We ran DFT-r2SCAN on monoclinic PbSn2SiO8 (C2/m) and found that its volume is 11 Å³ per atom.
We ran HISS on tetragonal SnAgZr (I4mm) and found that its density of states within about 0.2 eV of the Fermi level is 0.484 states/eV per atom and its mean Fermi velocity is 5.819 10⁵ m/s.
We ran DFT-r2SCAN on trigonal GaIn2La3 (P-3m1) and found that its formation energy is -0.6 eV per atom.
When trigonal Ga3AgLa2 (P3m1) is calculated with PBEsol+SOC (remark: doubtful: it includes the strain energy of another functional's geometry), the formation energy is -0.6 eV per atom.